Within r²SCAN, CuIr18O40 (Pmm2) is found to have a theoretical density of 10.90 g cm⁻³, a formation energy with respect to competing phases of 39 meV atom⁻¹, a cohesive energy (E_coh) of 5.03 eV atom⁻¹ and a DOS at the Fermi level of 0.42 per eV per atom.